First-principles data

crystal  symmetry  system  theory  result
CuZr2N3  P63/mmc  -  DFT-r2SCAN  crystallographic density D$_{x}$ 6.03 g/cc; ΔE vs. competing phases 34 meV per atom; E$_{coh}$ per atom 6.31 eV/atom
AlIrTaLi  F$\bar{4}$3m  -  DFT-r2SCAN  crystallographic density D$_{x}$ 11.77 g/cc; E$_{coh}$ per atom 5.79 eV/atom
TiGa$_{2}$S$_{5}$  P$\bar{1}$  -  r2SCAN+rVV10  crystallographic density D$_{x}$ 3.44 g/cc; ΔE vs. competing phases 59 meV per atom; E$_{coh}$ per atom 4.31 eV/atom
HfAg$_{2}$O$_{3}$  P6$_{3}$cm  -  DFT-r2SCAN  crystallographic density D$_{x}$ 8.03 g/cc; ΔE vs. competing phases 35 meV per atom; E$_{coh}$ per atom 5.38 eV/atom
MoY$_{2}$N$_{3}$  P2$_{1}$/m  -  DFT-r2SCAN  crystallographic density D$_{x}$ 6.82 g/cc; ΔE vs. competing phases 58 meV per atom; E$_{coh}$ per atom 6.18 eV/atom; density of states at the Fermi level 0.13 per eV per atom
RbPbCl3  P4/nmm  -  r2SCAN+rVV10  crystallographic density D$_{x}$ 4.57 g/cc; ΔE vs. competing phases 109 meV per atom; E$_{coh}$ per atom 3.28 eV/atom
MoBa$_{2}$N$_{2}$  C2/m  -  DFT-r2SCAN  crystallographic density D$_{x}$ 5.92 g/cc; ΔE vs. competing phases 177 meV per atom; E$_{coh}$ per atom 4.55 eV/atom; density of states at the Fermi level 0.26 per eV per atom
AlRu$_{7}$Fe$_{2}$Ti$_{4}$  R$\bar{3}$m  -  DFT-r2SCAN  crystallographic density D$_{x}$ 8.87 g/cc; ΔE vs. competing phases 27 meV per atom; E$_{coh}$ per atom 6.00 eV/atom; density of states at the Fermi level 0.43 per eV per atom
Cm$_{4}$CN  P4$_{1}$22  -  r2SCAN+rVV10  crystallographic density D$_{x}$ 12.41 g/cc; ΔE vs. competing phases 35 meV per atom; E$_{coh}$ per atom 5.48 eV/atom; density of states at the Fermi level 0.32 per eV per atom
CoAg$_{4}$S$_{3}$  Pca2$_{1}$  -  r2SCAN+rVV10  crystallographic density D$_{x}$ 6.70 g/cc; ΔE vs. competing phases 37 meV per atom; E$_{coh}$ per atom 3.57 eV/atom; density of states at the Fermi level 0.05 per eV per atom
TaNb2Se5  Cmcm  -  r2SCAN+rVV10  crystallographic density D$_{x}$ 7.67 g/cc; ΔE vs. competing phases 57 meV per atom; E$_{coh}$ per atom 5.38 eV/atom; density of states at the Fermi level 0.19 per eV per atom
Fr$_{8}$Te$_{3}$  Pm$\bar{3}$m  -  r2SCAN+rVV10  crystallographic density D$_{x}$ 4.81 g/cc; ΔE vs. competing phases 49 meV per atom
CaBaS$_{2}$  Pnma  -  DFT-r2SCAN  crystallographic density D$_{x}$ 3.52 g/cc; ΔE vs. competing phases 76 meV per atom; E$_{coh}$ per atom 4.87 eV/atom
NiBi$_{2}$SrSe$_{5}$  Pnma  -  DFT-r2SCAN  crystallographic density D$_{x}$ 6.71 g/cc; ΔE vs. competing phases 61 meV per atom; E$_{coh}$ per atom 3.41 eV/atom
ZrPd$_{2}$BiS$_{6}$  P2$_{1}$/c  no spin  r2SCAN+rVV10  crystallographic density D$_{x}$ 5.68 g/cc; E$_{coh}$ per atom 4.38 eV/atom
Nb3C3Sb  I4/mmm  -  DFT-r2SCAN  crystallographic density D$_{x}$ 7.34 g/cc; ΔE vs. competing phases 47 meV per atom; E$_{coh}$ per atom 6.89 eV/atom; density of states at the Fermi level 0.33 per eV per atom
Ti3SiO6  Pbcm  -  r2SCAN+U  crystallographic density D$_{x}$ 4.13 g/cc
Bi$_{2}$CaSiO$_{6}$  P2$_{1}$2$_{1}$2$_{1}$  -  r2SCAN+rVV10  crystallographic density D$_{x}$ 6.79 g/cc; ΔE vs. competing phases 2 meV per atom; E$_{coh}$ per atom 5.26 eV/atom
Mn2NiCuSb2  F-43m  -  DFT-r2SCAN  crystallographic density D$_{x}$ 7.34 g/cc; ΔE vs. competing phases 3 meV per atom; E$_{coh}$ per atom 3.61 eV/atom; density of states at the Fermi level 0.17 per eV per atom
Ga$_{3}$Fe$_{2}$  P$\bar{3}$m1  -  DFT-r2SCAN  crystallographic density D$_{x}$ 7.24 g/cc; ΔE vs. competing phases 9 meV per atom; E$_{coh}$ per atom 3.67 eV/atom; density of states at the Fermi level 0.30 per eV per atom
TiNpMgO$_{6}$  P$\bar{1}$  -  DFT-r2SCAN  crystallographic density D$_{x}$ 6.39 g/cc; E$_{coh}$ per atom 6.21 eV/atom
Sc$_{2}$Mg$_{2}$O$_{5}$  P6$_{3}$/mmc  -  DFT-r2SCAN  crystallographic density D$_{x}$ 3.31 g/cc; ΔE vs. competing phases 130 meV per atom; E$_{coh}$ per atom 6.19 eV/atom
RhMo$_{4}$B$_{4}$  C2/m  -  DFT-r2SCAN  crystallographic density D$_{x}$ 9.10 g/cc; ΔE vs. competing phases 32 meV per atom; E$_{coh}$ per atom 6.32 eV/atom; density of states at the Fermi level 0.49 per eV per atom
Zn$_{2}$Sb$_{2}$S$_{5}$  Pc  -  r2SCAN+rVV10  crystallographic density D$_{x}$ 4.29 g/cc; ΔE vs. competing phases 45 meV per atom; E$_{coh}$ per atom 3.27 eV/atom